## LiF(100), ligand transfer F* + AlCl(CH3)2 → Cl* + AlF(CH3)2, which hands Cl to a top Li atom (originally bonded to 5 F), 1.18 nm² cell
r2SCAN+rVV10 results
d_Cl-Li (new bond, product): 2.36 Å